| crystal | system | functional | remark | transition level above valence band of amorphous InGaZnO4 (+1/0) [eV] |
|---|---|---|---|---|
| C on the O site near the a-SiO2/a-InGaZnO4 heterointerface (interface model 2) | z = 1.7 Å into amorphous SiO2, with z = 0 at interface 1 | r2SCAN | one site in one model; one charge is only metastable; the same calculation in HSE06 missed its lab check | 2.44 |